First-principles data

GGA-PBEsol predicts that a film, in (110) orientation, of ordered Mg₀.₅Zn₀.₅Te (thickness of about 11 Å, with substitution of the outermost Te by S) has an E_vac − E_VBM of 5.5 eV. GGA-PBEsol gives the (001) LiGdO₂ surface in Pnma (film thickness 7.9 Å) an E_vac − E_VBM of 4.4 eV.